First-principles data

Within GGA-PBE, a tantalum-for-vanadium substitution in D022 vanadium trialuminide (11.1% Ta-doped) is found to have a density of states within about 0.4 eV of the Fermi level of 0.281 states/eV per atom. An indium-for-silicon substitution in LiRh2Si2 (#127) (site fraction 1/12) was studied in LDA, where its density of states within about 0.4 eV of the Fermi level equals 0.259 states/eV per atom. Within GGA-PBEsol, a gallium-for-germanium substitution in A15 niobium-germanium (#223) (25% Ga-doped) is found to have a density of states within about 0.4 eV of the Fermi level of 1.137 states/eV per atom. Within GGA-PBEsol, a neutral Ag-on-Zr antisite in ZrAg (R-3m) (32-atom cell) is found to have a density of states within about 0.4 eV of the Fermi level of 0.860 states/eV per atom. Within GGA-PBEsol, a germanium-for-silicon substitution in Zr2Si (dizirconium silicide) (#140) (site fraction 1/8) is found to have a density of states within about 0.4 eV of the Fermi level of 0.569 states/eV per atom. Within optB88-vdW, TiSn2Se6 (#148) is found to have a density of states within about 0.4 eV of the Fermi level of 0.466 states/eV per atom. A nitrogen-for-carbon substitution in Tl2VCS (#187) (site fraction 1/7) was studied in r²SCAN, where its density of states within about 0.4 eV of the Fermi level equals 0.240 states/eV per atom, its spin polarisation near the Fermi level equals 46.39 %, its net spin moment of the cell equals 7.569 μB and its largest spin moment on one atom equals 1.105 μB. In2GaTe3 (#164) was studied in SCAN, where its density of states within about 0.4 eV of the Fermi level equals 0.388 states/eV per atom. Within WC, L12 LaPb3 (#221) (remark: doubtful: the average over energy may be far from the value at the Fermi level itself, and can even change the other way) is found to have a density of states within about 0.4 eV of the Fermi level of 0.638 states/eV per atom. Ga substituting for Si (10-fold site) in Zr2TiNiSi4 (Pm) (12.5% Ga) was studied in GGA-PBEsol, where its density of states within about 0.4 eV of the Fermi level equals 0.536 states/eV per atom. Within GGA-PBE, neutral interstitial tin in ordered Sn0.5Ge0.5 (#11) (simulation box of 24 atoms) is found to have a density of states within about 0.4 eV of the Fermi level of 0.251 states/eV per atom. HfTi4N5 (R-3m) was studied in r2SCAN+SOC, where its density of states within about 0.4 eV of the Fermi level equals 0.386 states/eV per atom. Within PW91, a gold-for-nickel substitution (next to 3 Al and 9 Ni) in Ni3Al4 (#166) (8.33% Au-doped) is found to have a density of states within about 0.4 eV of the Fermi level of 0.583 states/eV per atom. Neutral interstitial titanium in ordered Zr0.5Ti0.5Br1.5Cl1.5 (#157) (simulation box of 24 atoms) was studied in LDA, where its density of states within about 0.4 eV of the Fermi level equals 0.582 states/eV per atom, its spin polarisation near the Fermi level equals 56.11 %, its net spin moment of the cell equals 5.12 μB and its largest spin moment on one atom equals 1.781 μB. TiBiRu2O6 (#146) was studied in GGA-PBEsol (remark: doubtful), where its density of states within about 0.4 eV of the Fermi level equals 0.415 states/eV per atom and its spin polarisation near the Fermi level equals -38.94 %. A 2D sheet of B2S2Te was studied in GGA-PBE, where its density of states within about 0.4 eV of the Fermi level equals 0.299 states/eV per atom. Within GGA-PBEsol, substitutional indium in fcc gold (6.25% In-doped) (remark: doubtful: the k-mesh, or the interpolation on it, may be too coarse) is found to have a density of states within about 0.4 eV of the Fermi level of 0.303 states/eV per atom. An antimony-for-tellurium substitution in Ti3Se4Te2 (#164) (site fraction 1/8) was studied in optB88-vdW, where its density of states within about 0.4 eV of the Fermi level equals 0.420 states/eV per atom. Within GGA-PBEsol, a hafnium-for-lanthanum substitution (site 1 of 2) in alpha-La3Al11 (16.7% Hf-doped) is found to have a density of states within about 0.4 eV of the Fermi level of 0.413 states/eV per atom. Within GGA-PBE, Ga substituting for Fe (site 2 of 2) in FeCoSi (P-3m1) (under -1.2% of biaxial strain in the (0001) plane (on the ordered crystal's own axes), 25% Ga) is found to have a density of states within about 0.4 eV of the Fermi level of 0.633 states/eV per atom, a spin polarisation near the Fermi level of 4.10 %, a net spin moment of the cell of 7.364 μB and a largest spin moment on one atom of 2.763 μB. ordered Hf0.5Zr1.5NbN3 (#187) was studied in GGA-PBEsol, where its density of states within about 0.4 eV of the Fermi level equals 0.350 states/eV per atom, its shear modulus (Hill average) equals 165.3 GPa, its Young's modulus (Hill average) equals 416.5 GPa, its elastic constant C11 equals 530.0 GPa, its elastic constant C12 equals 171.3 GPa and its elastic constant C13 equals 158.2 GPa. Within LDA, a tin-for-antimony substitution in Li2RuSb2 (#63) (12.5% Sn-doped) is found to have a density of states within about 0.4 eV of the Fermi level of 0.505 states/eV per atom. A chlorine-for-carbon substitution (next to 6 Mo) in ordered W0.25Mo0.75C (#194) (site fraction 1/16) was studied in GGA-PBE, where its density of states within about 0.4 eV of the Fermi level equals 0.314 states/eV per atom. Within r²SCAN, a silicon-for-boron substitution (next to 4 Hf and 2 Ta) in HfTaB2 (#123) (site fraction 1/16) is found to have a density of states within about 0.4 eV of the Fermi level of 0.310 states/eV per atom.